crystal  system  functional  remark  result
WSi₂(101) (molybdenum disilicide structure) with an Os(0001) overlayer  -  r2SCAN+rVV10  -  film–substrate separation 1.83 Å
2D heterostructure MoS₂/MoO₃  -  r2SCAN+rVV10 with HSE06 band edges  unreliable, as it has next to no gap; this method failed a lab check: barrier for holes  VBO (MoO₃ relative to MoS₂) -2.466 eV
InP/In0.875Ga0.125As0.5625P0.4375 on InP(001)  -  HSE06+SOC  -  CBO (In₀.₈₇₅Ga₀.₁₂₅As₀.₅₆₂₅P₀.₄₃₇₅ relative to InP) -0.254 eV; VBO (InP relative to In₀.₈₇₅Ga₀.₁₂₅As₀.₅₆₂₅P₀.₄₃₇₅) -0.322 eV; calculated Eg(InP) 1.384 eV; calculated Eg(In₀.₈₇₅Ga₀.₁₂₅As₀.₅₆₂₅P₀.₄₃₇₅) 0.808 eV
Fm-3m NiO(100) on P-4m2 InGaAs2(001) [zincblende (100)]  -  r2SCAN+rVV10 with HSE06 band edges  -  VBO (NiO relative to InGaAs₂) -1.93 eV; CBO (NiO relative to InGaAs₂) 2.13 eV
monoclinic HfZrO₄(001) grown on cubic TaN(100)  -  r2SCAN+rVV10  this method missed its lab check  bulk static εr of the film material along the surface normal 19.9; bulk-crystal electronic permittivity of the film material in the film's out-of-plane direction 4.82
Si0.34375Ge0.65625/Si0.875Sn0.125 on Si0.75Ge0.25(001)  -  HSE06+SOC  -  CBO (Si₀.₈₇₅Sn₀.₁₂₅ relative to Si₀.₃₄₃₇₅Ge₀.₆₅₆₂₅) -0.267 eV; VBO (Si₀.₃₄₃₇₅Ge₀.₆₅₆₂₅ relative to Si₀.₈₇₅Sn₀.₁₂₅) 0.198 eV; calculated Eg(Si₀.₃₄₃₇₅Ge₀.₆₅₆₂₅) 0.789 eV; calculated Eg(Si₀.₈₇₅Sn₀.₁₂₅) 0.721 eV
LaRh3 on ZnS(110)  -  r2SCAN  -  interface energy E_int -0.51 J m⁻²
film of La on GaN(0001̄)  -  r2SCAN with HSE06 band edges  this method failed its lab check  n-type SBH 0.90 eV; p-type SBH 2.25 eV
Pt₃Te₄(0001) grown on InN(101̄0)  -  r2SCAN+rVV10  this method failed a lab check: work of separation  work per unit area to separate the interface into two free surfaces 0.87 J m⁻²
film of Al₀.₆P₀.₄O₁.₃₈N₀.₃₅ on GaN  -  r2SCAN with hybrid band edges  a learned potential made the glass; this method failed a lab check: barrier for electrons  conduction-band offset ΔEc (Al₀.₆P₀.₄O₁.₃₈N₀.₃₅ relative to GaN) 3.406 eV
Fd-3m LaRu2(110) on C2221 BaNb2O6(010)  -  r2SCAN+rVV10  this method failed a lab check: work of separation  work per unit area to separate the interface into two free surfaces 1.58 J m⁻²
AlP₀.₃₁₂₅As₀.₆₈₇₅/GaAs interface, (001) orientation, at the in-plane lattice constant of GaAs  -  HSE06+SOC  -  CBO (GaAs relative to AlP0.3125As0.6875) 0.062 eV; VBO (AlP0.3125As0.6875 relative to GaAs) -0.688 eV; calculated Eg(AlAs₀.₆₈₇₅P₀.₃₁₂₅) 1.930 eV; calculated Eg(GaAs) 1.304 eV
substitutional In impurity (Ge or Si site) at the Ge-on-Si(111) interface  impurity sheet density 1.95×10¹⁴ cm⁻²  r2SCAN  -  E(Ge site, 2nd atomic layer of Ge) − E(main interface site) 0.00 eV; substitutional impurity energy in the bulk of the germanium, referenced to the principal interfacial site -0.05 eV
6H SiC(101̄0) with a LaRh(001) overlayer  -  r2SCAN+rVV10 with HSE06 band edges  this method failed a lab check: a barrier's change between two metals on one substrate  n-type SBH 1.62 eV; p-type SBH 1.30 eV
2D heterostructure W₀.₇₅Mo₀.₂₅Te₂/PtSTe  -  r2SCAN+rVV10 with HSE06 band edges  -  CBO (W0.75Mo0.25Te2 relative to PtSTe) 0.078 eV
InP₀.₃₇₅As₀.₆₂₅/InP₀.₂₅As₀.₇₅ interface, (001) orientation, at the in-plane lattice constant of InAs  -  HSE06+SOC  -  CBO (InP0.25As0.75 relative to InP0.375As0.625) -0.055 eV; VBO (InP0.375As0.625 relative to InP0.25As0.75) -0.031 eV; calculated Eg(InAs₀.₆₂₅P₀.₃₇₅) 0.558 eV; calculated Eg(InAs₀.₇₅P₀.₂₅) 0.471 eV